DFT results

We ran r²SCAN on LiNb10O18 in P21/c and found that its Bader partial charge averaged over Li sites is 0.96 e, its Bader partial charge averaged over Nb sites is 2.15 e and its Bader partial charge averaged over O sites is -1.25 e.
We ran r²SCAN on Pd2Mg4La in Cmmm and found that its Bader partial charge averaged over La sites is 1.54 e, its Bader partial charge averaged over Mg sites is 0.98 e and its Bader partial charge averaged over Pd sites is -2.74 e.
When V3CrPt12 in P4/mmm is calculated with r²SCAN, the Bader partial charge averaged over V sites is 1.41 e, the Bader partial charge averaged over Cr sites is 1.15 e and the Bader partial charge averaged over Pt sites is -0.45 e.
We ran r²SCAN on AuSc2YN in P4/mmm and found that its Bader partial charge averaged over Y sites is 1.71 e, its Bader partial charge averaged over Sc sites is 1.56 e, its Bader partial charge averaged over Au sites is -2.80 e and its Bader partial charge averaged over N sites is -2.04 e.
When NiMg6 in P-1 is calculated with r²SCAN, the Bader partial charge averaged over Mg sites is 0.85 e and the Bader partial charge averaged over Ni sites is -5.11 e.
We ran r²SCAN on Zn4PdSr in Pmma and found that its Bader partial charge averaged over Sr sites is 1.35 e, its Bader partial charge averaged over Pd sites is -0.94 e and its Bader partial charge averaged over Zn sites is -0.10 e.
We ran r²SCAN on Ni2CoFe in Cmmm and found that its Bader partial charge averaged over Fe sites is 0.38 e, its Bader partial charge averaged over Co sites is 0.10 e and its Bader partial charge averaged over Ni sites is -0.24 e.
When Au4Mg4Sr3 in Immm is calculated with r²SCAN, the Bader partial charge averaged over Sr sites is 1.35 e, the Bader partial charge averaged over Mg sites is 1.38 e and the Bader partial charge averaged over Au sites is -2.39 e.
We ran r²SCAN on Rh4MnCa2Ge3 in P-4m2 and found that its Bader partial charge averaged over Ca sites is 1.43 e, its Bader partial charge averaged over Mn sites is 0.68 e, its Bader partial charge averaged over Rh sites is -0.89 e and its Bader partial charge averaged over Ge sites is 0.01 e.
When Mo3Nb2 in I4/mmm is calculated with r²SCAN, the Bader partial charge averaged over Nb sites is 0.60 e and the Bader partial charge averaged over Mo sites is -0.40 e.
When Ir2LaGe2 in I4/mmm is calculated with r²SCAN, the Bader partial charge averaged over La sites is 1.59 e, the Bader partial charge averaged over Ir sites is -0.88 e and the Bader partial charge averaged over Ge sites is 0.09 e.
When PdTiSi in Pnma is calculated with r²SCAN, the Bader partial charge averaged over Ti sites is 1.43 e, the Bader partial charge averaged over Pd sites is -1.04 e and the Bader partial charge averaged over Si sites is -0.39 e.